Computed values

According to r²SCAN+rVV10, F2 adsorbed on Si(111), with one CH3 on each top Si atom (coverage 0.87 per nm², reacted: split into CH3F (with CH3 from the surface, unbound) and F (on Si), 1 F-F bond opened) has a nonlocal vdW term of the adsorption energy of -0.01 eV.